Computed values

Within PET-OMAD-S (machine-learned potential), Ti₂RuCu (space group P4/mmm, #123) is found to have a stiffness matrix element C44 of 72.10 GPa, a ν (Hill average) of 0.321, a speed of sound (longitudinal, polycrystalline) of 5.679 km/s, a vt (polycrystal) of 2.917 km/s and a ΘD (elastic) of 402.8 K.

B₂NAs (space group P-4m2, #115) ((001)-plane biaxial strain: -2%) was studied in PBEsol, where its stiffness matrix element C44 equals 212.2 GPa, its strain energy equals 11.06 meV/atom, its mean in-plane stress σ∥ (positive = tensile) equals -9.534 GPa, its ν (Hill average) equals 0.188, its speed of sound (longitudinal, polycrystalline) equals 9.760 km/s and its vt (polycrystal) equals 6.049 km/s.

TiCuAl (space group I4mm, #107) was studied in PET-OMat-S (machine-learned potential), where its stiffness matrix element C44 equals 99.92 GPa, its ν (Hill average) equals 0.289, its speed of sound (longitudinal, polycrystalline) equals 6.212 km/s, its vt (polycrystal) equals 3.386 km/s and its ΘD (elastic) equals 460.5 K.

HfZr₂C₃ (space group I4/mmm, #139) was studied in PET-OMAD-S (machine-learned potential), where its stiffness matrix element C44 equals 114.5 GPa, its ν (Hill average) equals 0.236, its speed of sound (longitudinal, polycrystalline) equals 6.945 km/s, its vt (polycrystal) equals 4.084 km/s and its ΘD (elastic) equals 579.7 K.

Within PBEsol, ordered Sn₀.₂₅Si₀.₇₅ (space group P-4m2, #115) is found to have a stiffness matrix element C44 of 55.94 GPa, a ν (Hill average) of 0.248, a Vickers hardness (empirical model) of 6.954 GPa, a speed of sound (longitudinal, polycrystalline) of 6.151 km/s, a vt (polycrystal) of 3.560 km/s and a ΘD (elastic) of 412.5 K.

Within PET-OMAD-S (machine-learned potential), wurtzite InP is found to have a stiffness matrix element C44 of 26.20 GPa, a ν (Hill average) of 0.297, a Vickers hardness (empirical model) of 4.516 GPa, a speed of sound (longitudinal, polycrystalline) of 4.662 km/s, a vt (polycrystal) of 2.506 km/s and a ΘD (elastic) of 283.3 K. Measurements on InP (F-43m) find a microindentation hardness of 4.1 GPa, a longitudinal speed of sound of 5.16 km/s and a transverse speed of sound of 3.1 km/s. Measurements on InP (zincblende, F-43m) find a Poisson's ratio of 0.37 (single crystal, 300 K, stress and strain within (111) plane, derived from measured elastic constants, ultrasound velocity) and a Debye temperature of 420 K (273 K, calorimetric).

half-Heusler ZrCoAs was studied in LDA, where its stiffness matrix element C44 equals 87.25 GPa, its ν (Hill average) equals 0.276, its speed of sound (longitudinal, polycrystalline) equals 6.155 km/s, its vt (polycrystal) equals 3.421 km/s and its ΘD (elastic) equals 453.7 K.

Within PBEsol, CaCl₂ (space group Fm-3m, #225) is found to have a stiffness matrix element C44 of 6.85 GPa, a ν (Hill average) of 0.346, a speed of sound (longitudinal, polycrystalline) of 5.000 km/s, a vt (polycrystal) of 2.424 km/s and a ΘD (elastic) of 280.3 K.

TiRuNiSi2 (space group I-4m2) was studied in PET-OMAD-S (machine-learned potential), where its stiffness matrix element C44 equals 60.53 GPa, its ν (Hill average) equals 0.348, its speed of sound (longitudinal, polycrystalline) equals 6.413 km/s, its vt (polycrystal) equals 3.096 km/s and its ΘD (elastic) equals 432.9 K.

ZrTaC2 (space group P4/mmm) was studied in PET-OMat-S (machine-learned potential), where its stiffness matrix element C44 equals 167.2 GPa, its ν (Hill average) equals 0.216, its speed of sound (longitudinal, polycrystalline) equals 7.099 km/s, its vt (polycrystal) equals 4.274 km/s and its ΘD (elastic) equals 614.2 K.

Within PBEsol, TiN (under 7.5 GPa pressure) is found to have a stiffness matrix element C44 of 178.5 GPa, a ν (Hill average) of 0.232, a speed of sound (longitudinal, polycrystalline) of 10.50 km/s, a vt (polycrystal) of 6.205 km/s and a ΘD (elastic) of 981.2 K. As measured, TiN (B1, Fm-3m) at ambient pressure has a Debye temperature of 636 K (calorimetric, computed per mole of metal atoms only, low-temperature specific heat). As measured, TiN (Fm-3m) at ambient pressure has a longitudinal speed of sound of 9.4 km/s (Brillouin scattering) and a transverse speed of sound of 5.72 km/s (Brillouin scattering). As measured, TiN (cubic, Fm-3m) at ambient pressure has a C44 of 163 GPa and a Poisson's ratio of 0.19.

GaB₂N₂P (space group P3m1, #156) was studied in PET-OMat-S (machine-learned potential), where its stiffness matrix element C44 equals 33.61 GPa, its ν (Hill average) equals 0.366, its Vickers hardness (empirical model) equals 8.056 GPa, its speed of sound (longitudinal, polycrystalline) equals 7.734 km/s, its vt (polycrystal) equals 3.559 km/s and its ΘD (elastic) equals 556.4 K.